{"compound": "Ni9Ga2Ge", "space_group": "P-3m1", "method": "DFT (LDA)", "magnetic moment [μB/atom]": 0.00}